With r²SCAN, we obtain for tetragonal K2Mg2PSb in P4mm a formation energy per atom of -0.74 eV per atom.

With HSE, we obtain for orthorhombic ScZr3N4 in Cmmm a formation energy per atom of -1.93 eV per atom.

Calculations on hexagonal SrTl2P2 in P63/mmc with DFT-LDA yield a formation energy per atom of -0.40 eV per atom.

Calculations on monoclinic Sr2CaSnTe4 in P2/m with AM05 yield a formation energy per atom of -1.29 eV per atom.

Calculations on tetragonal CsRb2MnO4 in I-4 with r2SCAN+rVV10 yield a formation energy per atom of -1.82 eV per atom.

Calculations on monoclinic dicobalt boride in C2/m with HSE (remark: doubtful) yield a formation energy per atom of -0.15 eV per atom.

Calculations on trigonal Sn2PtSSe5 in P3m1 with vdW-DF3-opt2 yield a formation energy per atom of -0.35 eV per atom.

Calculations on Sc3Br2ClI6 in Cm with DFT-LDA (remark: doubtful: it includes the strain energy of another functional's geometry) yield a formation energy per atom of -1.56 eV per atom.

Calculations on tetragonal KNa2BiO4 in I-42m with GGA-PBEsol yield a formation energy per atom of -1.35 eV per atom.

With DFT-LDA, we obtain for monoclinic Zn6SSe2Te3 in Pm a formation energy per atom of -0.43 eV per atom.

Calculations on tetragonal Ag5Sn2 in P4/mmm with r²SCAN yield a formation energy per atom of 0.10 eV per atom.

Calculations on monoclinic CaAs2 in P21/m with r²SCAN yield a formation energy per atom of -0.87 eV per atom.

Calculations on YLu3Zn2In2 in I4mm with SevenNet-l3i5 (machine-learned potential) (remark: doubtful: it relaxed to a cell whose proportions differ from the given one's by over 8%) yield a formation energy per atom of -0.40 eV per atom.

Calculations on monoclinic Al2SeS in Cm with r2SCAN+D3(BJ) yield a formation energy per atom of -0.87 eV per atom.

With r²SCAN, we obtain for CuIr3 in Cmmm a formation energy per atom of 0.14 eV per atom.

Calculations on tetragonal V4Mn2Ir5Ru in I4/mmm with GGA-PBEsol yield a formation energy per atom of -0.21 eV per atom.

With rVV10, we obtain for trigonal ZrSnTe4 in P3m1 a formation energy per atom of -0.44 eV per atom.

With DFT-LDA, we obtain for Cs2PbBr4 in C2/m (remark: doubtful: it includes the strain energy of another functional's geometry) a formation energy per atom of -1.66 eV per atom.

Calculations on tetragonal Pb5S4Se in I4/mmm with r²SCAN yield a formation energy per atom of -0.68 eV per atom.

Calculations on tetragonal cadmium aluminum selenide in P-42m with HSE (remark: doubtful: it includes the strain energy of another functional's geometry) yield a formation energy per atom of -0.94 eV per atom.

With r²SCAN, we obtain for orthorhombic AuCuSn in Imm2 a formation energy per atom of 0.00 eV per atom.

Calculations on tetragonal W3Si4 in I4/mmm with HSE yield a formation energy per atom of -0.31 eV per atom.

Calculations on rhombohedral GaAl3Sb3As in R3m with MACE-MPA-0 (machine-learned potential) yield a formation energy per atom of -0.22 eV per atom.

Calculations on tetragonal ZrPd2Ag in I4/mmm with GGA-PBEsol yield a formation energy per atom of -0.59 eV per atom.